Crystal & Symmetry & System & Method & WF [eV] \\
\hline
LaPtAuSi$_2$(100) surface & P4/nmm & 8.6 Å film & SCAN+rVV10 & 4.25 \\